We ran r2SCAN ΔSCF on r2SCAN+rVV10 geometries on a Mg atom (bonded to 6 C, and to N of the surface) of intact adsorbed MgCp2 on TiN(100) (clean surface) (adsorbed at an areal density of 0.86/nm²) (remark: its lab check passed, but had no case like this; partly dissociated, with a bond stretched by over 18%; its calibration, in a metal, may not carry over) and found that its BE(Mg 2p3/2) relative to the Fermi edge with single-line experimental calibration is 51.62 eV.
We ran r2SCAN ΔSCF on r2SCAN+rVV10 geometries on a Mg atom (in C5H5Mg; bonded to 5 C, and to 2 Cl of the surface) of reacted MgCp2 (turned into C10H10ClMg (with Cl from the slab, on Cl and Si)) on Cl/Si₀.₅Ge₀.₅(100)-(2×1) with two Cl per dimer, one on each atom (adsorbed at an areal density of 0.82/nm²) (remark: its lab check passed, but had no case like this; one random arrangement of the alloy; its calibration, in a metal, may not carry over; other products may be lower) and found that its Mg 2p3/2 core-level binding energy (CLBE, from the surface's pre-adsorption vacuum level, aligned to one measured peak) is 56.28 eV.
We ran r2SCAN ΔSCF on r2SCAN+rVV10 geometries on a Mg atom (in C5H5Mg; bonded to 5 C, and to 2 Ge of the surface) of the adsorbed product of the step MgCp2 → Mg(C5H5)* + C5H5* on clean Ge(100)-p(2×2) with buckled dimers (adsorbed at an areal density of 0.78/nm²) (remark: its lab check passed, but had no case like this; its calibration, in a metal, may not carry over; the product may have lower forms) and found that its Mg 2p3/2 core-level binding energy (CLBE, from the surface's pre-adsorption vacuum level, aligned to one measured peak) is 55.06 eV.
We ran PBEsol ΔSCF on r2SCAN+rVV10 geometries on a surface Mg atom (bonded to 5 O, and to N of the adsorbate; 0.1 Å above the adsorbate-free surface's top heavy atom; one of 2 alike) beside intact adsorbed SiH2(NHtBu)2 on bare MgO(100) (coverage 0.71 per nm²) (remark: its lab check passed, but had no case like this; its calibration, in a metal, may not carry over) and found that its Mg 2p3/2 core-level binding energy (CLBE, from the surface's pre-adsorption vacuum level, aligned to one measured peak) is 53.58 eV.